Formula & Space group & System & Functional & Remark & Result \\
\hline
low quartz (silica) & - & As–C complex (As_Si–C_Si), charge +1, C1 symmetry, atom: the defect's C, with 3 O as neighbours & r²SCAN & - & largest principal self-force constant with all other atoms frozen 74.9 eV/Å²; on-site force constant along the intermediate principal axis (all other atoms fixed) 71.2 eV/Å²; on-site IFC (softest axis, other atoms fixed) 16.1 eV/Å² \\
clean W(110) surface versus an a-SiO2 surface with 4.1 OH groups per nm² & - & initial uptake of HfCl4 after the inhibitor 1,3-diisopropylimidazol-2-ylidene (100 Pa; a layer with a one-molecule gap in each cell wherever it stays, which leaves SiO2 with none), precursor at 10 Pa & transition-state theory on rev-vdW-DF2//r2SCAN+rVV10 (no better than guessing on published processes) & this method missed its lab check on sticking probabilities; first steps on ideal surfaces, not a film's selectivity; one patch of a glass that a learned potential made; the slab has a lower form; this approach missed its lab check on selectivity; uptake on SiO2 may be too high; uptake on W(110) may be too high & log10(R_W(110)/R_SiO2) for uptake at 150 °C 0.1; log10(R_W(110)/R_SiO2) for uptake at 250 °C 0.4; log10(R_W(110)/R_SiO2) for uptake at 350 °C 1.0 \\
SiN:H (amorphous, H content 20 at.%, model Si44N62H26) & - & one CH4 molecule, at one cell's bottleneck, in a ring of 6 Si and 6 N atoms, centred 1.77 Å from the nearest atom of the undisturbed glass, closest contact H to H 1.62 Å & r2SCAN on r2SCAN+rVV10 geometries & not checked against measurements; the glass is a bond-switching model & energy barrier for permeation from the gas phase to the highest saddle point on the most favourable path through the glass 4.12 eV; bottleneck energy of the easiest diffusion path through the glass, relative to the most stable site 3.40 eV \\
gaseous ReS & - & name: rhenium monosulfide & ωB97M-V//ωB97X-D3(BJ) & a ground state's spin is unsure & energy change on structural relaxation of the cation after vertical ionization -0.03 eV; anion energy change on optimisation from the neutral molecule's geometry -0.01 eV \\
clean TiN(100) & - & N atom (in N2; bonded to N) of reacted N2O (split into N2 (on Ti) and O (on Ti)), coverage 0.86 per nm² & PBEsol ΔSCF on r2SCAN+rVV10 geometries & its lab check passed, but had no case like this; other products may be lower & Fermi-referenced N 1s XPS binding energy calibrated to a single measured peak 399.72 eV; N 1s BE shift from the substrate signal 2.29 eV \\
amorphous Ga-Zn oxide (Ga:Zn = 2:1) & - & Ga atom (neighbours O at 1.84, 1.86, 1.94 and 2.13 Å; nearest metal Zn at 2.52 Å; 2.67 Å from the defect) at an O vacancy holding one H (charge 0; as H on metal; the missing O was bonded to 3 Ga; nearest metals Ga at 1.5 Å, Ga at 2.0 Å, Ga at 2.7 Å, Zn at 2.8 Å and Zn at 3.4 Å) & r²SCAN & not checked against measurements; a learned potential made the glass; this method's Ga and In couplings were 30 to 70% too small in two measured radicals; the isotropic part lacks core polarization; this form is never the stable one in HSE06 & ⁶⁹Ga Fermi-contact hyperfine constant 1054 MHz; principal hyperfine parameter Aii(⁶⁹Ga), smallest by absolute value 1008 MHz; intermediate-magnitude principal component of the gallium-69 hyperfine interaction 1010 MHz; principal ⁶⁹Ga HFCC (largest in magnitude) 1143 MHz \\
amorphous SiO2 with one added Al atom & - & charge +3, Fermi level at mid-gap, mean over cells' lowest sites & r²SCAN & not checked against measurements; a learned potential made the glass & heat of solution relative to bulk Al 3.77 eV; solution energy referenced to the isolated Al atom 0.18 eV \\
La-doped wurtzite GaN with La on 4.17% of cation sites & - & stress-free, one quasi-random Ga46La2N48 cell & r2SCAN+rVV10 & this method missed its lab check & ε∞,⊥ 5.61; electronic contribution-only relative permittivity ε∞,33, 3 ∥ c 5.75 \\
Si3Ge (space group P-4m2) with 12.5% of the Ge atoms replaced by In (1.5×10²¹ cm⁻³) & - & ordered alloy, periodic array of neutral dopants, at the undoped r2SCAN lattice, no spin-orbit coupling & TASK on r2SCAN geometries & not checked against measurements & energy of the conduction valley at 0.33 of the way from Γ to Z relative to the band edge (undoped host) 0.254 eV; change on doping in the energy of the conduction valley at 0.33 of the way from Γ to Z relative to the band edge -0.004 eV \\
cleavage of the SiH2I–I bond in gas-phase SiH2I2 & - & - & B2GP-PLYP-D3(BJ)//ωB97X-D3(BJ) & not checked against measurements & bond dissociation energy D_0 3.04 eV \\
CuAl2 (copper dialuminide) & I4/mcm & free-standing [001] NW (diameter 0.48 nm), 6 atoms per repeat, as Al4Cu2 & r²SCAN & - & mean relative bond-length change Δd/d0 on relaxing the ideal bulk-truncated structure -4.0 %; maximum wire width measured from nucleus to nucleus 3.5 Å \\
beta-Si3N4 & P63/m & C on N's site next to O on N's site, in its lowest form at each charge & r²SCAN & the pair may not be bound; not checked against measurements & relaxation volume at charge +2, Fermi level at the top of the valence band 0.8 Å³; charge-state +2 relaxation volume, Fermi level pinned to the conduction band edge 5.4 Å³; dE_f/dε_∥ ((001) biaxial strain, tension positive, charge state +2, EF = E_VBM) -197 meV/%; slope of defect formation energy vs. tensile strain, uniaxial stress along [100], charge +2, Fermi level at the valence band edge -57 meV/% \\
single gas-phase pair of neutral K and Cu atoms & - & lowest electronic state found, relative to the separate atoms & scalar-relativistic r2SCAN & not checked against measurements & V(r = 0.5 Å) 1048.1 eV; V(r = 0.6 Å) 556.0 eV; V(r = 0.7 Å) 306.3 eV; V(r = 0.8 Å) 180.0 eV; V(r = 0.9 Å) 111.6 eV; V(r = 1 Å) 71.13 eV \\
rutile TiO2 with 2 Al for Ti and 1 O vacancy in 16 formula units & - & lowest arrangement found, (110) film strained 50% of the way to the lattice of SnO2, space group Cm, the ideal rutile cell's axes a ≤ b & r2SCAN+rVV10 & not checked against measurements; the rutile cell can't hold a distortion that may lower it; for one orientation of the dopants; the cell is polar, so this may be a frozen ferroelectric's response; undoped rutile TiO2 comes out much too soft; includes local shifts around the defects & point-charge polarization with formal ionic charges 17.3 μC/cm² \\
HCOOH on AlN(0001) terminated by a 3:1 mix of NH2 and NH3 on the top Al atoms & - & coverage 1.00 per nm², intact & r2SCAN+rVV10 & not checked against measurements; the slab has an unscreened polarization field; at best metastable, as a reacted form is lower in r2SCAN+rVV10 & Ead (negative values indicate attraction to the surface) -0.64 eV \\
clean NiAl(110) & - & Al atom (bonded to O and 2 C, and to Ni of the surface) of intact adsorbed AlMe2(OiPr), coverage 1.08 per nm² & PBEsol ΔSCF on r2SCAN+rVV10 geometries & its lab check passed, but had no case like this; its calibration, in a metal, may not carry over & Fermi-referenced Al 2p3/2 XPS binding energy calibrated to a single measured peak 72.43 eV \\